Simulation summary

LDA+U, by the generalised Bloch theorem gives CaMn2P2 (space group P-3m1) a generalized Bloch theorem (GBT) stabilization energy of a spin spiral with respect to the lowest-energy collinear configuration of 5.3 meV per magnetic atom and a spin-spiral wavelength λ (generalised Bloch theorem) of 14.0 Å.